Simulation summary

Sr2ZnTe2F2 [P-4m2] by SevenNet-0+D3(BJ) (machine-learned potential) → V/N 24 Å³ per atom
TaSbO5 [P4/n] by MACE-MPA-0 (machine-learned potential) → V/N 14 Å³ per atom
Cd2Cu4S3Se3 [P3m1] by PBEsol → DOS within ~0.4 eV of E_F 0.684 states/eV per atom, Voigt–Reuss–Hill shear modulus 12.34 GPa, E_VRH 35.04 GPa, c11 82.58 GPa, c12 66.57 GPa, c13 60.36 GPa
PbSbO2Br [P2_1/m] by SevenNet-0+D3(BJ) (machine-learned potential) → highest zone-center phonon frequency of the computed cell 531.0 cm-1